[DFT-r2SCAN] MnFe5Ni6 intermetallic in C2/m: density of states within about 0.4 eV of the Fermi energy = 0.650 states/eV per atom, spin polarization ratio near the Fermi energy = -56.86 %, maximum atom-resolved spin moment = 3.588 Bohr magnetons